DFT results

DFT (r2SCAN) predicts that delta-Ni2Al3 (space group P-3m1) has a lowest principal value of ρe-ph at room temperature from the r2SCAN functional of 4.47 μΩ·cm, a maximum-to-minimum directional resistivity ratio from the r²SCAN functional of 1.46, a phonon-limited resistivity at 77 K from the Ziman formula (r2SCAN) of 0.39 μΩ·cm, a temperature coefficient of resistivity (TCR) due to electron-phonon scattering at room temperature, calculated with r2SCAN of 0.413 % per K, a τ_Drude (300 K, r2SCAN) of 34.1 fs and a plasma energy ħω_p (r2SCAN) of 5.36 eV.
DFT (r2SCAN) gives the orthorhombic Mg5SrGe2 (010) surface (space group Immm, no. 71) a surface energy σ of 0.7 J m⁻².
hybrid DFT (HSE06) gives rhombohedral ScGeTe3 (space group R-3, no. 148) a computed smallest direct band-gap energy Eg,dir of 1.56 eV and a computed electronic band gap Eg with SOC included of 0.83 eV.
DFT (r2SCAN) gives the L12 SnNi3 (110) surface (space group Pm-3m, no. 221) (spin-paired calculation) a surface energy σ of 1.9 J m⁻².